{"compound": "Sb5WZr10", "space_group": "I422, No. 97", "method": "DFT (r2SCAN)", "plasma frequency [eV]": 2.27, "rms Fermi velocity [×10⁵ m/s]": 2.37, "resistivity times mean free path [×10⁻¹⁶ Ω m²]": 24.5, "lowest plasma frequency [eV]": 1.48, "highest plasma frequency [eV]": 3.33, "resistivity times mean free path along best axis [×10⁻¹⁶ Ω m²]": 11.9}